First-principles data

| Crystal | System | Functional | Remark | Result |
|---|---|---|---|---|
| a-SiOC (9 at.% C, H-free, Si42C10O64 supercell) | reaction Si-C + HBr → Si-Br + H-C of one molecule with one Si-C bond, cleavage of one 1.88 Å bond chosen for a low-lying transition state, between an attacked Si bonded to 2 O and 2 C and a leaving C bonded to 4 Si at 87°, 109° and 139° to the cleaved bond | r2SCAN+rVV10 | this method missed its lab check on reaction energies; the glass is a bond-switching model | overall reaction energy from the free gas molecule and guest-free glass to the product (negative if downhill) 1.00 eV |
| CH3OH* decomposition to CH3O* + H* over Rh(211) in the presence of coadsorbed ethylcyclopentadienyl (EtCp) at 1.7 nm⁻² | in-plane cell area 1.78 nm² | RPBE//rev-vdW-DF2 | not checked against measurements | surface reaction energy ΔE, each adsorbate in its own cell -0.42 eV |
| hydroxylated monoclinic HfO2(-111), OH_t = 2.3 nm⁻² and OH_br = 2.3 nm⁻² (t = terminal, br = bridging) | etch step *Hf + *OH + HF(g) + HF(g) → *Hf-F + HF(g) + H2O(g) (HF turning OH into H2O, with a second HF as the proton's relay), surface area of 1.31 nm² per cell | r2SCAN+rVV10 | not checked against measurements | reaction energy from the separated reactants to the separated products -0.20 eV; ΔE_rxn (separated reactants → separated products, most favourable site found) -0.56 eV; reaction energy before product desorption, relative to the separated reactants -2.73 eV |
| the reaction CH2CCH2* → CH2CCH* + H* on Al-terminated NiAl(100) | - | optB88-vdW//rev-vdW-DF2 | not checked against measurements | surface reaction energy ΔE, each adsorbate in its own cell -0.24 eV |
| Ge(110), with one H on each top Ge atom | etch step (*Ge)(*GeH)GeCl2 → the surface without it + GeCl2(g) (GeCl2 leaving; once the site has reacted with 1 HCl), 1.36 nm² cell | HSE06-D3(BJ)//r2SCAN+rVV10 | not checked against measurements | ΔE to the adsorbed products, before desorption 0.46 eV |
| the reaction CH3NH* → CH3N* + H* on Si-terminated HfSi(210) (axes b < c < a) | - | optB88-vdW//rev-vdW-DF2 | not checked against measurements | surface reaction energy ΔE, each adsorbate in its own cell -0.65 eV |
| Si3H8* scission to SiH3SiH2SiH2* + H* over Ni-terminated δ-phase Ni2Si (100) (lattice axes b < a < c) carrying 2.9 preadsorbed CH2CHCH2 per nm² | in-plane cell area 1.05 nm² | optB88-vdW//rev-vdW-DF2 | not checked against measurements; the layer rearranges into a higher form than its reference, and a lower one may exist; an adsorbate has partly split; it may split as it lands | surface reaction energy ΔE, each adsorbate in its own cell -0.06 eV |
| amorphous Hf2Si2O5N2 | reaction Hf-N + H2 → Hf-H + H-N of one molecule with one Hf-N bond, at one 2.46 Å bond picked as typical, with the attacked Hf bonded to 5 O and 3 N, and the leaving N to 1 Si and 3 Hf at angles of 94°, 94° and 127° to the bond | r2SCAN on r2SCAN+rVV10 geometries | the same calculation in r2SCAN+rVV10 missed its lab check on reaction energies; a learned potential made the glass; other bonds change too; the search is unsure in glasses with a metal | overall reaction energy from the free gas molecule and guest-free glass to the product (negative if downhill) 1.34 eV |
| the reaction CH3CH2I* → C2H5* + I* on Ir(111) precovered with 1.9 (Cp) per nm² | 1.61 nm² cell | rev-vdW-DF2 | not checked against measurements; the layer has a lower arrangement that the search missed | surface reaction energy ΔE, each adsorbate in its own cell -1.33 eV |
| the reaction CHCHCHCHCHC* → CHCCHCHCHC* + H* on Al/Ru-terminated RuAl(110) | - | rev-vdW-DF2 | not checked against measurements | surface reaction energy ΔE, each adsorbate in its own cell -0.54 eV |
| elementary step CNH* + * → NH* + C* on Pt(111) | - | RPBE//rev-vdW-DF2 | not checked against measurements | surface reaction energy ΔE, each adsorbate in its own cell 0.45 eV |
| β-Si3N4(0001) (NH2: 6.0/nm², NH: 6.0/nm²) | reaction Al-N-H* + TaCl5 → Al-N-TaCl4* + HCl (next cycle's ligand exchange; following N-H* + AlMe3 → N-AlMe2* + CH4 and then N-AlMe2* + NH3 → N-AlMe(NH2)* + CH4 and then N-AlMe(NH2)* + NH3 → N-Al(NH2)2* + CH4; the grafted Al is bonded to one N and two NH2 of the surface), in-plane supercell area of 1.50 nm² | HSE06-D3(BJ)//r2SCAN+rVV10 | not checked against measurements | reaction energy from separated reactants to separated products -1.56 eV; ΔE_rxn (separated reactants → separated products, best site found) -1.78 eV; ΔE (separated reactants → adsorbed products, before desorption) -2.00 eV; energy of desorption of the volatile reaction product 0.44 eV |
| CH3C(CH2)CH3* → CH3C(CH2)CH2* + H* step on a θ-CuAl2(101) slab with mixed Al/Cu termination | - | r2SCAN+rVV10//rev-vdW-DF2 | not checked against measurements; the surface itself rearranges | surface reaction energy ΔE, each adsorbate in its own cell -0.18 eV |
| amorphous Si2N2O terminated with 1.7 NH2, 3.4 OH and 3.4 NH groups per nm² | etch step (*N)(*O)2Si(NH2) + HF(g) + H2O(g) → (*N)(*O)SiF(NH2) + *OH + H2O(g) (HF breaking the Si-O back bond, with H2O as the proton's relay), site: Si, initial bonds: O 1.63 Å, O 1.64 Å, N 1.71 Å, N 1.72 Å, bond broken: 1.63 Å, cell area: 1.18 nm² | rev-vdW-DF2//r2SCAN+rVV10 | not checked against measurements; its edge-sharing tetrahedra may be unusually reactive; one patch of a glass that a learned potential made; one site of one small amorphous model; the surface is metastable, as it has a lower form | reaction energy from separated reactants to separated products -0.23 eV; energy of the adsorbed products relative to the separated reactants -1.15 eV |
| reaction Ru(C2H5)Cp(CO)2* + O* → Ru(CH3CH)Cp(CO)2* + OH* on Ru(10-11) | - | r2SCAN+rVV10//rev-vdW-DF2 | this method puts whole depositions too far uphill; an adsorbate's ring lies on the surface, and has nearly left its metal | surface reaction energy ΔE, each adsorbate in its own cell -0.58 eV |
| AlN(0001) with 0.75 ML OH and 0.25 ML H2O on the top-layer Al sites | etch step *Al + *OH + HCl(g) → *Al-Cl + H2O(g) (HCl turning OH into H2O), simulation cell of 1.00 nm² | HSE06-D3(BJ)//r2SCAN+rVV10 | not checked against measurements; other bonds change too; the polar slab has an unscreened field; the surface is metastable, as it has a lower form | reaction energy from separated reactants to separated products -0.41 eV; energy of the adsorbed products relative to the separated reactants -0.58 eV |